{"formula": "ordered Sn₀.₅Si₁.₅GeC", "sg": "Pmm2, #25", "case": "uniaxial strain ε = +0.75% along [010]", "xc": "TPSS", "electronic density of states near the Fermi level (within about 0.2 eV) [states/eV per atom]": 0.213}
{"formula": "ZrSnTe₄ (zirconium tin telluride)", "case": "sheet, ε_biax = +2% in plane", "xc": "DFT-PBE", "remark": "doubtful", "electronic density of states near the Fermi level (within about 0.2 eV) [states/eV per atom]": 0.370}